Calculated properties

Within PET-OMat-S (machine-learned potential), Fe8Ga [I4/mmm] is found to have a formation energy of -0.04 eV per atom.

ordered In0.5Ga0.25Al0.25P [Pmm2] was studied in PBEsol, where its formation energy equals -0.32 eV per atom.

Ta2Os [P-3m1] was studied in r2SCAN-L, where its formation energy equals -0.34 eV per atom.

AuCuHgSnS4 [I-4] was studied in PET-OMAD-S (machine-learned potential), where its formation energy equals -0.23 eV per atom.

Within r2SCAN+rVV10, Cs3KPb4O6 [R3] is found to have a formation energy of -1.43 eV per atom.

Within r2SCAN, NaLi2Zr3Rh3Sn3 [Imm2] is found to have a formation energy of -0.72 eV per atom.

Sc3AuIn2 [P4/mmm] was studied in PBEsol, where its formation energy equals -0.60 eV per atom.

Fr2MoAgBr6 [Fm-3m] was studied in r2SCAN, where its formation energy equals -1.35 eV per atom.

BaCaBO3F [P-6] was studied in LDA, where its formation energy equals -3.56 eV per atom.

Within PBEsol, AgCuHgPbSe4 [I-4] is found to have a formation energy of -0.16 eV per atom.

H6O2ICl [R3m] was studied in rVV10, where its formation energy equals -0.84 eV per atom.

Ir2CoCuAl4 [C222] was studied in LDA, where its formation energy equals -0.63 eV per atom.

Within rSCAN, In2Al3As3P2 [R3m] (remark: doubtful: it includes the strain energy of another functional's geometry) is found to have a formation energy of -0.54 eV per atom.

V4CP2N [P-3m1] was studied in vdW-DF3-opt2, where its formation energy equals -0.90 eV per atom.

ordered TiPtSn0.25Si0.75 [P-43m] was studied in PET-OMAD-S (machine-learned potential), where its formation energy equals -0.93 eV per atom.

Au5Ag [P4/mmm] was studied in optPBE-vdW, where its formation energy equals -0.02 eV per atom.

Within HSE06, AgMg4Zn [Cmmm] is found to have a formation energy of -0.09 eV per atom.

Within HSE06, Mg3ZnNi2In3 [P-62m] is found to have a formation energy of -0.11 eV per atom.

Within LDA, Ti2W [P-3m1] is found to have a formation energy of -0.04 eV per atom.

Within rVV10, InGa5Te3Se3 [Cm] is found to have a formation energy of -0.41 eV per atom.

Within AM05, LaAlH6 [Fm-3m] is found to have a formation energy of -0.09 eV per atom.

Within vdW-DF3-opt2, Ag2SiSe3 [Cmc2_1] is found to have a formation energy of -0.20 eV per atom.

Within PBEsol, EuAgTeF [P4/nmm] is found to have a formation energy of -1.89 eV per atom.

Within r2SCAN, ordered In0.2Al0.8Sb [Imm2] is found to have a formation energy of -0.26 eV per atom.

Within mBEEF, LiY2O3H [Immm] (remark: doubtful: it includes the strain energy of another functional's geometry) is found to have a formation energy of -2.84 eV per atom.

Within SOGGA11, Sc2ZnO4 [R3m] is found to have a formation energy of -2.40 eV per atom.

Within PET-MAD-S 1.6+D3(BJ) (machine-learned potential), ordered Hg0.25Zn0.75S0.75Te0.25 [R3m] is found to have a formation energy of -0.70 eV per atom.

Within PBEsol, La2Cd4Zn2GaSn [C222] is found to have a formation energy of -0.31 eV per atom.

Within LDA, MgSc2Ni [P4/mmm] is found to have a formation energy of -0.29 eV per atom.

Within mBEEF, Ti4N2AsSb [P-6m2] is found to have a formation energy of -1.22 eV per atom.

Within vdW-DF2, Cs5RbCl2Br4 [C2/m] is found to have a formation energy of -2.14 eV per atom.

Within PET-MAD-S 1.6 (machine-learned potential), MgZn2S2Te [Imm2] is found to have a formation energy of -1.01 eV per atom.